Ge1 O8 Si3 (space group #150), ordering with P321 symmetry, 12% of pairs unlike / PBE+D3 (remark: doubtful: it includes the strain energy of another functional's geometry) / energy difference ΔE with respect to the P3 ordered configuration: -5.500 meV per atom
ZrTiSi2O8 (space group P321), P321 order with 0% unlike pairs / PBEsol (remark: doubtful: it includes the strain energy of another functional's geometry) / energy difference ΔE with respect to the P3 ordered configuration: 4.342 meV per atom